When the (110) surface of Sc3BiTe2 [I4/mmm] (11.7 Å film) is calculated with HSE06, the density of states within about 0.2 eV of the Fermi energy is 0.506 states/eV per atom.
When a (001) film of Fe2Pd8Au (about 12 Å thick (on the ordered crystal's own axes), with Cu for the outermost Pd) is calculated with r2SCAN, the density of states within about 0.2 eV of the Fermi energy is 0.547 states/eV per atom, the electron spin polarization in an energy window around E_F is -49.72 % and the max. atomic spin moment m_s is 3.583 μB.
When a PdIrRu(11-20) slab [P3m1, #156] (slab thickness = 5.4 Å) is calculated with r2SCAN+SOC, the density of states within about 0.2 eV of the Fermi energy is 1.255 states/eV per atom.
When BaIrIn2 [R3m] is calculated with r2SCAN, the density of states within about 0.2 eV of the Fermi energy is 0.551 states/eV per atom and the mean Fermi velocity ⟨v_F⟩ is 4.254 10⁵ m/s.
When Al₂Rh₃Mo [P4/mmm, #123] is calculated with r2SCAN+rVV10, the density of states within about 0.2 eV of the Fermi energy is 0.342 states/eV per atom.
We ran HSE06 on a (110)-cut slab of ZnNaK₂F₆ (thickness ~9 Å, Cl replacing the outermost F atoms) and found that its density of states within about 0.2 eV of the Fermi energy is 0.097 states/eV per atom.
When the (110) surface of Mg2Sc2Cu [I4/mmm] (6.9 Å film) is calculated with PBEsol, the density of states within about 0.2 eV of the Fermi energy is 1.097 states/eV per atom.
When GaV₂C MAX phase is calculated with LDA, the density of states within about 0.2 eV of the Fermi energy is 0.582 states/eV per atom.
When a (100)-cut slab of AuGeTe₄ (about 10 Å thick, orientation given in the ordered crystal's axes, with selenium in place of the outermost tellurium) is calculated with r2SCAN (remark: doubtful), the density of states within about 0.2 eV of the Fermi energy is 0.434 states/eV per atom.
When the (110) surface of Hf2InB2 [Cmmm] (9.1 Å film) is calculated with PBEsol, the density of states within about 0.2 eV of the Fermi energy is 0.349 states/eV per atom.
We ran r2SCAN on MnCoZn2 [I4/mmm] and found that its density of states within about 0.2 eV of the Fermi energy is 0.284 states/eV per atom, its mean Fermi velocity ⟨v_F⟩ is 6.909 10⁵ m/s, its electron spin polarization in an energy window around E_F is -8.31 % and its max. atomic spin moment m_s is 3.665 μB.
We ran HSE06 on Ir₈Hf [I4/mmm, #139] and found that its density of states within about 0.2 eV of the Fermi energy is 0.832 states/eV per atom.
When a Nb₂SC MAX phase(11-20) slab (slab thickness = 6.5 Å) is calculated with PBEsol, the density of states within about 0.2 eV of the Fermi energy is 0.807 states/eV per atom.
When a (10-10)-cut slab of Zr₆CO₂ (about 15 Å thick, orientation given in the ordered crystal's axes, with nitrogen in place of the outermost oxygen) is calculated with HSEsol, the density of states within about 0.2 eV of the Fermi energy is 0.522 states/eV per atom.
When In₂Pt₂Sr [P2₁/m, #11] is calculated with OFR2, the density of states within about 0.2 eV of the Fermi energy is 0.484 states/eV per atom.
We ran HSE06 on Co3Pt3Ni2 [Immm] and found that its density of states within about 0.2 eV of the Fermi energy is 0.293 states/eV per atom, its electron spin polarization in an energy window around E_F is -43.81 % and its max. atomic spin moment m_s is 2.334 μB.
When a CoSnGe(110) slab [F-43m, #216] (slab thickness = 6.2 Å) is calculated with optB88-vdW (remark: doubtful: the k-mesh, or the interpolation on it, may be too coarse), the density of states within about 0.2 eV of the Fermi energy is 0.775 states/eV per atom.
We ran PBEsol on the (11-20) surface of Sc2SiS [R-3m] (9.2 Å film) and found that its density of states within about 0.2 eV of the Fermi energy is 0.650 states/eV per atom.
We ran r2SCAN+SOC on the (100) surface of SrMgAu5 [I-4m2] (14.3 Å film) and found that its density of states within about 0.2 eV of the Fermi energy is 0.280 states/eV per atom.
When a CoTa₅(100) slab [Cmmm, #65] (slab thickness = 9.1 Å) is calculated with HSE06, the density of states within about 0.2 eV of the Fermi energy is 0.639 states/eV per atom.
When a Hf₃Si(100) slab [I4/mmm, #139] (slab thickness = 4.1 Å) is calculated with SCAN+rVV10, the density of states within about 0.2 eV of the Fermi energy is 1.241 states/eV per atom.
We ran HSE06 on the (100) surface of ScPdCu [Cmcm] (4.2 Å film) and found that its density of states within about 0.2 eV of the Fermi energy is 0.514 states/eV per atom.
We ran r2SCAN+SOC on a W₂Ti₂C₃(001) slab [C2/m, #12] (slab thickness = 15.4 Å) and found that its density of states within about 0.2 eV of the Fermi energy is 0.401 states/eV per atom.
When a (100)-cut slab of ZnRuBaP (about 8 Å thick, orientation given in the ordered crystal's axes, with iron in place of the outermost ruthenium) is calculated with HSE06, the density of states within about 0.2 eV of the Fermi energy is 0.303 states/eV per atom, the electron spin polarization in an energy window around E_F is 10.34 % and the max. atomic spin moment m_s is 2.533 μB.
We ran vdW-DF2 on a GaAg₂SrSi(100) slab [I4mm, #107] (slab thickness = 6.7 Å) and found that its density of states within about 0.2 eV of the Fermi energy is 0.529 states/eV per atom.
When Pt₂LaMg₂ [I4/mmm, #139] is calculated with HSE06, the density of states within about 0.2 eV of the Fermi energy is 0.372 states/eV per atom.
When the (010) surface of AuCuNi3Sn2 [Cm] (3.9 Å film) is calculated with PBEsol, the density of states within about 0.2 eV of the Fermi energy is 0.948 states/eV per atom.
When a (010)-cut slab of Ag₂Sr₂Ge (about 12 Å thick, orientation given in the ordered crystal's axes, with cadmium in place of the outermost silver) is calculated with PBEsol, the density of states within about 0.2 eV of the Fermi energy is 0.433 states/eV per atom.
We ran PBEsol on the (111) surface of Ni8N [Fm-3m] (12.3 Å film) and found that its density of states within about 0.2 eV of the Fermi energy is 1.492 states/eV per atom, its electron spin polarization in an energy window around E_F is -45.60 % and its max. atomic spin moment m_s is 0.714 μB.
When WNb₃ [R-3m, #166] is calculated with PBEsol, the density of states within about 0.2 eV of the Fermi energy is 1.113 states/eV per atom, the mean Fermi velocity ⟨v_F⟩ is 5.638 10⁵ m/s, the G_VRH is 40.25 GPa, the E_Hill is 113.6 GPa, the second-order elastic constant C11 is 262.6 GPa and the second-order elastic constant C12 is 179.7 GPa.
We ran rev-vdW-DF2 on a sheet of In2SSeTe [Cm] (3 layers) and found that its density of states within about 0.2 eV of the Fermi energy is 0.159 states/eV per atom.
We ran LDA on an AuCu3-type Tl₃Tb(111) slab (slab thickness = 5.4 Å) (remark: not the ground state; doubtful) and found that its density of states within about 0.2 eV of the Fermi energy is 3.920 states/eV per atom.